Calculated properties

[r2SCAN meta-GGA] Br2LiRb [Immm]: average electron effective mass = 0.39 m0
[mBEEF] lanthanum oxyorthosilicate [I41/amd]: average electron effective mass = 0.75 m0
[TASK] Bi2RbS4Tl [C2]: average electron effective mass = 0.52 m0
[DFT (PBEsol)] AgAsO3 [C2/m] (remark: doubtful: the gap is so narrow that the bands may be inverted): average electron effective mass = 0.23 m0
[mBJ] Hf2O8PbSi [Cmm2]: average electron effective mass = 0.52 m0
[MS0] SeSr3Te2 [P-3m1]: average electron effective mass = 0.38 m0
[DFT (PBEsol)] ClF5Si2 [I4mm]: average electron effective mass = 1.02 m0
[SCAN] ZnWN2 [P63/mmc]: average electron effective mass = 0.45 m0